Calculated properties

Task: estimate the PET-OMat-S (machine-learned potential) result for ordered Rh5Zn0.5Cd0.5 in I4/mmm, no. 139.
Answer: bulk modulus 203 GPa